Simulation summary

We ran B2GP-PLYP-D3(BJ)//ωB97X-D3(BJ) on the gas-phase dissociative ionization e⁻ + Ti(CH2Ph)Cl3 → Ti(CH2Ph)Cl2⁺ (rearranged) + Cl + 2 e⁻ (remark: not checked against measurements) and found that its E_th (thermochemical, 0 K) is 10.43 eV.
When the gas-phase dissociative electron attachment e⁻ + YPhCl2 → YPhCl + Cl⁻ is calculated with CCSD(T)//ωB97X-D3(BJ) (remark: not checked against measurements), the E_th (thermochemical, 0 K) is 1.82 eV.
We ran r2SCAN-D4//ωB97X-D3(BJ) on the gas-phase dissociative electron attachment e⁻ + LaCp2(SiH3) → LaCp2⁻ + SiH3 (remark: not checked against measurements; a ground state's spin is unsure) and found that its E_th (thermochemical, 0 K) is 1.86 eV.
We ran ωB97M-V//ωB97X-D3(BJ) on the gas-phase dissociative electron attachment e⁻ + MoCl5(OSiMe3) → MoCl5⁻ + OSiMe3 (remark: not checked against measurements; far from the other functionals) and found that its E_th (thermochemical, 0 K) is -2.09 eV.